Calculated properties

Within DFT (PBEsol), a (100)-oriented In$_{2}$Ga$_{3}$As$_{2}$Sb$_{3}$ surface [Imm2] (slab thickness = 8.6 Å) is found to have an E$_{surf}$ of 0.52 J/m2.
Within DFT (r2SCAN), a (10$\bar{1}$1)-oriented La$_{4}$Ga$_{2}$Al surface [R$\bar{3}$m] (slab thickness = 8.8 Å) is found to have an E$_{surf}$ of 0.85 J/m2.
Within EAM (force field), a (10$\bar{1}$0)-oriented TiCoAl surface [P6$_{3}$/mmc] (slab thickness = 7.2 Å) is found to have an E$_{surf}$ of 1.63 J/m2.
Within r2SCAN+rVV10, a (100)-oriented LuAu$_{3}$ surface [Pmmn] (slab thickness = 9.8 Å) is found to have an E$_{surf}$ of 1.37 J/m2.
Within PET-OMAD-S+D3(BJ) (machine-learned potential), a (100)-oriented BeZn$_{4}$Se$_{3}$Te$_{2}$ surface [Imm2] (slab thickness = 4.0 Å) is found to have an E$_{surf}$ of 0.55 J/m2.
Within PET-OMAD-S (machine-learned potential), the (100) surface of CaCu2Al2 [P4/nmm] (4.1 Å film) is found to have an E$_{surf}$ of 1.11 J/m2.
Within SevenNet-0 (machine-learned potential), a (001)-oriented Cr$_{2}$Al$_{3}$ surface [P4$_{1}$32] (slab thickness = 6.5 Å) is found to have an E$_{surf}$ of 1.79 J/m2.
a (001)-oriented Zr$_{2}$Pd$_{2}$Au surface [Cmcm] (slab thickness = 7.3 Å) was studied in BEEF-vdW (remark: doubtful: it includes the strain energy of another functional's geometry), where its E$_{surf}$ equals 1.42 J/m2.
Within DFT (PBEsol), a (110)-oriented Zr$_{2}$InAl surface [P4/mmm] (slab thickness = 4.3 Å) is found to have an E$_{surf}$ of 1.58 J/m2.
Within hybrid DFT (HSE06), the (11-20) surface of Sr2PdAl [R3m] (4.4 Å film) (remark: doubtful: it includes the strain energy of another functional's geometry) is found to have an E$_{surf}$ of 0.57 J/m2.
Within SevenNet-l3i5 (machine-learned potential), a (110)-oriented Rb$_{2}$AcOsO$_{6}$ surface [Fm$\bar{3}$m] (slab thickness = 6.1 Å) is found to have an E$_{surf}$ of 0.64 J/m2.
The (100) surface of vanadium dioxide (VO$_{2}$) [I4/m] (slab thickness = 10.0 Å) was studied in HSE03 (remark: doubtful: it includes the strain energy of another functional's geometry), where its E$_{surf}$ equals 0.32 J/m2.
Within MACE-MPA-0 (machine-learned potential), a (11$\bar{2}$0)-oriented HfTaVC$_{2}$ surface [R3m] (slab thickness = 9.3 Å) is found to have an E$_{surf}$ of 2.32 J/m2.
a (11$\bar{2}$0)-oriented Cd$_{3}$ZnS$_{3}$Te surface [R3m] (slab thickness = 12.4 Å) was studied in DFT (PBEsol), where its E$_{surf}$ equals 0.62 J/m2.
Within DFT (r2SCAN), a (100)-oriented Cs$_{2}$SnCl$_{4}$Br$_{2}$ surface [I4/mmm] (slab thickness = 7.5 Å) is found to have an E$_{surf}$ of 0.11 J/m2.
Within DFT (r2SCAN), a (111)-oriented WIr$_{3}$ surface [Pm$\bar{3}$m] (slab thickness = 4.5 Å) is found to have an E$_{surf}$ of 2.48 J/m2.